Computed values

formula  space group  system  theory  remark  result  measured
PdPt6Si2  P-62m  -  DFT (PBEsol)  -  density ρ 16.46 g/cm³; avg. NN distance rNN 2.486 Å; cell parameter a 6.630 Å; c-axis lattice parameter 3.533 Å; average distance from the Pd site to its 9 nearest neighbors 2.623 Å  -
Sc2GeSi  Amm2  ε_biax = -0.5% in the (001) plane  DFT (PBEsol)  -  density of states within about 0.2 eV of the Fermi energy 0.498 states/eV per atom; mean carrier speed at the Fermi energy 4.464 10⁵ m/s; E_strain 0.837 meV/atom; average in-plane stress (tensile positive) -1.338 GPa  -
27R-silicon carbide  -  ε_biax = +2% in the (0001) plane  LAK  -  theoretical energy gap 2.7 eV  unstrained SiC (hexagonal, P63mc): band gap = 3.26 eV
AlGa2P3  I-4m2  -  MACE-MPA-0 (machine-learned potential)  -  bulk elastic modulus 85 GPa  -
VLiRbO3  Cmcm  -  PBE+U  -  net spin moment 0.2 Bohr magnetons per atom  -
Ba2FeNbO6 (barium iron niobate)  I4/mmm  -  DFT (r2SCAN)  -  theoretical energy gap 1.0 eV  -
Mg4Cd3O7  Imm2  -  DFT (r2SCAN)  -  volume 14 Å3/atom  -
TiWO4  Cmmm  -  LAK  -  theoretical energy gap 0.0 eV  -
cubic SZO  Pm-3m  at a pressure of 3 GPa  DFT (PBE)  -  cell parameter a 4.149 Å; density ρ 5.275 g/cm³; avg. NN distance rNN 2.246 Å; average distance from the Zr site to its 6 nearest neighbors 2.074 Å  SrZrO3 (cubic perovskite, Pm-3m) at ambient pressure: a = 4.154 Å (high-temperature phase, stable above 1360 K), density = 5.48 g/cm³ (pycnometry)
rock-salt zirconium carbide  -  -  DFT (PBE)  doubtful  avg. NN distance rNN 2.355 Å  -
Al4GaPAs4  R3m  biaxially strained by +2% in the (0001) plane, cell otherwise fixed  DFT (PBE)  -  E_strain 9.479 meV/atom; average in-plane stress (tensile positive) 3.158 GPa  -
AlGa2InO6  R3  -  DFT (PBE)  -  formation enthalpy -2.0 eV atom⁻¹  -